{"formula": "silver tin titanium telluride (Ag2SnTiTe4)", "sg": "No. 42", "xc": "PBEsol", "bulk elastic modulus [GPa]": 32}
{"formula": "BaTa2O6", "sg": "C2/m", "xc": "v2-sregTM", "hole eff. mass (directional harmonic avg.) [m0]": 1.378}
{"formula": "SnGeSi6", "sg": "I-4", "case": "+2.4% biaxial strain in the (100) plane, other dimensions held", "xc": "PBEsol", "hole eff. mass (directional harmonic avg.) [m0]": 0.157, "elastic strain energy [meV/atom]": 13.96, "average in-plane stress (tensile positive) [GPa]": 4.095}
{"formula": "LiTaPtZn intermetallic", "sg": "No. 216", "xc": "LDA", "remark": "without LO-TO splitting", "highest Γ-point phonon frequency [cm^-1]": 430}